Computed values

| crystal | space group | system | theory | result |
|---|---|---|---|---|
| hexagonal yttrium oxysulfide | No. 164 | at 300 K | DFT (r2SCAN) | 3rd-order/2nd-order force ratio in percent for thermal displacements with classical statistics 14; percentage of the inverse lifetime of heat-carrying phonons due to four-phonon collisions 4; percentage of κ_lat carried by phonon coherences 1 |
| SrZnSi | P63/mmc | holes | HSE06 with spin–orbit coupling | absolute Seebeck coefficient S(T = 300 K) at doping level N = 1e+18 cm⁻³ -10 μV K⁻¹; absolute Seebeck coefficient S(T = 300 K) at doping level N = 1e+19 cm⁻³ -10 μV K⁻¹; absolute Seebeck coefficient S(T = 300 K) at doping level N = 1e+20 cm⁻³ -1 μV K⁻¹; absolute Seebeck coefficient S(T = 300 K) at doping level N = 1e+21 cm⁻³ 14 μV K⁻¹ |